First-principles data

At the r2SCAN level, trigonal SnSi5C6 [P3m1] shows a lowest optical phonon frequency at Γ (imaginary shown as negative) of 97.00 cm^-1, a Tr(κL)/3 at 300 K of 147.6 W/m·K, a κL perpendicular to c at 300 K of 194.4 W/m·K and a lattice thermal conductivity (κxx + κyy + κzz)/3 at 300 K with one isotope per element of 184.5 W/m·K.
At the PET-OMat-S+D3(BJ) (machine-learned potential) level, rhombohedral Sc2YAl2N5 [R3m] shows a lowest optical phonon frequency at Γ (imaginary shown as negative) of 113.0 cm^-1.
At the HSE06 level, Mg2SnS3O [Cm] shows a lowest optical phonon frequency at Γ (imaginary shown as negative) of 84.97 cm^-1.
According to SevenNet-0 (machine-learned potential), monoclinic ordered AlSb0.6As0.4 [Cm] (biaxially strained by +0.75% in the (001) plane) has a lowest optical phonon frequency at Γ (imaginary shown as negative) of 63.66 cm^-1.
At the PBEsol level, tetragonal CaIrAl4Si2 [P4/mmm] shows a lowest optical phonon frequency at Γ (imaginary shown as negative) of 92.05 cm^-1, a phonon-induced electrical resistivity parallel to the basal plane at 300 K of 24.91 μΩ·cm, a c-axis resistivity due to electron-phonon scattering at 300 K of 45.59 μΩ·cm, an electron-phonon coupling strength λ of 0.293 and an electron mean free path at 300 K of 11.39 nm.
At the HSE06 level, Ti2CuGe [P4/mmm] shows a lowest optical phonon frequency at Γ (imaginary shown as negative) of 126.8 cm^-1.
According to r2SCAN, orthorhombic BaCu4As2 [Cmmm] (biaxially strained by +2.4% in the (100) plane) has a lowest optical phonon frequency at Γ (imaginary shown as negative) of 35.55 cm^-1.
According to PET-OMat-S (machine-learned potential), Al3Ru2 [P-3m1] has a lowest optical phonon frequency at Γ (imaginary shown as negative) of 150.3 cm^-1.
At the r2SCAN level, B19 TiAu [Pmma] (under biaxial strain of +1.5% in the (001) plane, other dimensions fixed) shows a lowest optical phonon frequency at Γ (imaginary shown as negative) of 68.31 cm^-1.
At the EAM (force field) level, L21 ZrPd2Al (biaxially strained by +1% in the (001) plane) shows a lowest optical phonon frequency at Γ (imaginary shown as negative) of 122.2 cm^-1.
At the SevenNet-l3i5+D3(BJ) (machine-learned potential) level, In2Ga4PAs5 [Pmm2] (-1.2% uniaxial strain along [001]) shows a lowest optical phonon frequency at Γ (imaginary shown as negative) of 48.00 cm^-1.
At the r2SCAN level, trigonal InGa5N5As [P3m1] shows a lowest optical phonon frequency at Γ (imaginary shown as negative) of 46.67 cm^-1.
At the r2SCAN level, KIn3As2Te2 [P-4m2] shows a lowest optical phonon frequency at Γ (imaginary shown as negative) of 16.72 cm^-1.
At the HSE06+D3 level, TeCl3 [Cm] (at 4 GPa) shows a lowest optical phonon frequency at Γ (imaginary shown as negative) of 53.40 cm^-1.
According to LDA, cubic silicon tetrafluoride (SiF4) [I-43m] (P = 2 GPa) has a lowest optical phonon frequency at Γ (imaginary shown as negative) of 189.8 cm^-1.
According to PBEsol, cubic Ir4N [Pm-3m] has a lowest optical phonon frequency at Γ (imaginary shown as negative) of -366.6 cm^-1.
At the PBEsol level, Ba3PdAs4 [Immm] shows a lowest optical phonon frequency at Γ (imaginary shown as negative) of 52.38 cm^-1.
According to LDA, zircon-type LuVO4 [I41/amd] (at 6 GPa) has a lowest optical phonon frequency at Γ (imaginary shown as negative) of 22.29 cm^-1, a direction-averaged optical dielectric constant of 4.666, a static refractive index n(0) averaged over directions of 2.160 and a birefringence (ne − no) of 0.188.
At the MACE-MPA-0 (machine-learned potential) level, tetragonal LiZn2AlSe4 [I-42m] shows a lowest optical phonon frequency at Γ (imaginary shown as negative) of 72.53 cm^-1.
According to r2SCAN, cubic trichromium silicide (Cr3Si) [Fm-3m] ([001] axis strained uniaxially by -1.6%) (remark: doubtful) has a lowest optical phonon frequency at Γ (imaginary shown as negative) of 217.3 cm^-1.
According to HSE06, gallium nitride (GaN) (biaxially strained by +2% in the (10-10) plane) has a lowest optical phonon frequency at Γ (imaginary shown as negative) of 144.7 cm^-1.
At the PBEsol level, tetragonal Nb4Mn [I4/m] (biaxially strained by +1% in the (001) plane) shows a lowest optical phonon frequency at Γ (imaginary shown as negative) of 154.2 cm^-1.
At the r2SCAN level, tetragonal AgAlSnTe4 [I-4] shows a lowest optical phonon frequency at Γ (imaginary shown as negative) of 42.29 cm^-1.
According to PBEsol, rhombohedral InGa4P3As2 [R3m] (P = 1.5 GPa) has a lowest optical phonon frequency at Γ (imaginary shown as negative) of 41.51 cm^-1.
At the r2SCAN level, orthorhombic Co4AlIn2Ge [Pmmm] (biaxially strained by +3% in the (001) plane) shows a lowest optical phonon frequency at Γ (imaginary shown as negative) of 58.30 cm^-1.
At the PBEsol level, IrPdCuAl [F-43m] (+0.5% uniaxial strain along [110]) shows a lowest optical phonon frequency at Γ (imaginary shown as negative) of 152.9 cm^-1.
According to PBEsol, NaLi2Zr3Rh3Sn3 [Imm2] has a lowest optical phonon frequency at Γ (imaginary shown as negative) of 98.12 cm^-1.
According to MACE-MPA-0 (machine-learned potential), ScPt2Zn [I4/mmm] has a lowest optical phonon frequency at Γ (imaginary shown as negative) of 89.06 cm^-1.
According to PBEsol, pyrite-type GeN2 has a lowest optical phonon frequency at Γ (imaginary shown as negative) of 217.4 cm^-1.
At the PBEsol+U level, cubic BaFeO3 [Pm-3m] shows a lowest optical phonon frequency at Γ (imaginary shown as negative) of 171.3 cm^-1.
According to r2SCAN, trigonal Ga3AlP2Sb2 [P3m1] ([11-20] axis strained uniaxially by -2%) has a lowest optical phonon frequency at Γ (imaginary shown as negative) of 42.61 cm^-1.
According to MACE-MPA-0 (machine-learned potential), D03 Fe3Ge ([111] axis strained uniaxially by -1.2%) has a lowest optical phonon frequency at Γ (imaginary shown as negative) of 193.3 cm^-1.